Task: estimate the PET-MAD result for rocksalt LaAs (temperature: 800).
Answer: mean αL (300–800 K) from uMLIP molecular dynamics 13.8 ppm/K and α_max − α_min among the a, b and c axes (300 K to 800 K, uMLIP-MD) 0.0 ppm/K